Task: estimate the PBEsol at r2SCAN's lattice result for a complex of a phosphorus dopant on a tellurium site and a phosphorus dopant on a tellurium site in sphalerite-type CdTe (orthorhombic C_2v center, charge q = +1).
Answer: phosphorus–phosphorus bond distance in the defect centre (cell of 64 sites, Brillouin zone sampled at one point) 2.182 angstrom